First-principles data

Task: estimate the r²SCAN+rVV10 result for monolayer GaS on Y(10-10) (remark: the sheet didn't stay whole).
Answer: Wad (unrelaxed) 7.910 J/m^2, interlayer distance 0.911 Å, work function Φ of the contact 3.432 eV and change in E_vac after adding the 2D layer 1.932 eV

Q: What does r²SCAN+rVV10 give for the V (100)/InSe monolayer contact (remark: the sheet didn't stay whole)?
A: The Wad (unrelaxed) is 5.061 J/m^2, the interlayer distance is 1.523 Å, the work function Φ of the contact is 3.888 eV and the change in E_vac after adding the 2D layer is 1.279 eV.

Task: estimate the r²SCAN+rVV10 result for the RuAl (110)/GaTe monolayer contact.
Answer: Wad (unrelaxed) 1.410 J/m^2, interlayer distance 2.544 Å, work function Φ of the contact 4.883 eV and change in E_vac after adding the 2D layer -0.538 eV

Q: What does r²SCAN+rVV10 give for the NbSe2/PtTe2 monolayer contact?
A: The Wad (unrelaxed) is 0.360 J/m^2, the interlayer distance is 3.239 Å, the work function Φ of the contact is 5.808 eV and the change in E_vac after adding the 2D layer is -0.958 eV.

Q: What does r²SCAN+rVV10 give for monolayer h-BN on As(0001)?
A: The Wad (unrelaxed) is 0.238 J/m^2, the interlayer distance is 3.619 Å, the work function Φ of the contact is 4.381 eV and the change in E_vac after adding the 2D layer is -0.172 eV.

Q: What does r²SCAN+rVV10 give for monolayer ZrSe3 on Sn(100) (remark: the sheet didn't stay whole)?
A: The Wad (unrelaxed) is 0.883 J/m^2, the interlayer distance is 2.959 Å, the work function Φ of the contact is 4.227 eV and the change in E_vac after adding the 2D layer is 0.884 eV.

Q: What does r²SCAN+rVV10 give for monolayer MoSi2N4 on Ta2Se?
A: The Wad (unrelaxed) is 0.346 J/m^2, the interlayer distance is 3.275 Å, the work function Φ of the contact is 3.816 eV and the change in E_vac after adding the 2D layer is -0.072 eV.

Task: estimate the r²SCAN+rVV10 result for monolayer h-BN on Ti3C2Cl2.
Answer: Wad (unrelaxed) 0.274 J/m^2, interlayer distance 3.318 Å, work function Φ of the contact 4.536 eV and change in E_vac after adding the 2D layer -0.046 eV